Simulation summary

Compound & Space group & System & Method & Remark & Specific surface energy [J/m²] \\
\hline
half-Heusler lithium zinc arsenide(110) surface & #216 & 4.2 Å slab & r2SCAN+D3(BJ) & - & 0.70 \\
wurtsalt ZnZrN₂(112̄0) surface & #156 & 6.5 Å slab & GGA-PBEsol & - & 1.51 \\
FeRh₂Co(100) surface & #119 & 3.6 Å slab & MACE-MPA-0 (machine-learned potential) & - & 2.08 \\
HfPdAu₂(001) surface & #59 & 5.0 Å slab & MS0 & doubtful: it includes the strain energy of another functional's geometry & 1.35 \\